First-principles data

Compound  Symmetry  System  Functional  a-axis κph within one 100 nm crystallite [W/mK]  Lattice contribution to the thermal conductivity along b within one grain of size 100 nm [W/mK]  Grain-interior phonon thermal conductivity parallel to c at 100 nm grain size [W/mK]
RbFe2S3  Cmcm  for T = 600 K  DFT (r2SCAN)  0.30  0.21  1.6